Calculated properties

1. SnAu2Cu2 (P3m1): PET-MAD-S 1.6 (machine-learned potential) (remark: without LO-TO splitting) highest phonon wavenumber at q = 0 (without LO–TO splitting) 189 cm⁻¹